DFT results

At the r2SCAN+rVV10 level, the reaction Ge-Se + HF → Ge-F + H-Se of one molecule with one Ge-Se bond in amorphous GeSe (at one 2.37 Å bond picked as typical, with the attacked Ge bonded to 2 Se and 2 Ge, and the leaving Se to 2 Ge at an angle of 107° to the bond) (remark: not checked against measurements; a learned potential made the glass; other bonds change too) shows an energy of the pre-reaction complex relative to the gas-phase molecule and the bare glass of 0.27 eV.